Calculated properties

Compound  Symmetry  Functional  Remark  Result  expt.
Zr₂Ir  I4/mmm, tetragonal  r²SCAN+D3(BJ)+SOC  -  theoretical energy band gap 0.00 eV  Zr2Ir (I4/mcm): band gap 0 eV (a metal, no gap)
V₄NiZn  P4/mmm, tetragonal  rSCAN  doubtful: it includes the strain energy of another functional's geometry  heat of formation -0.08 eV/atom  -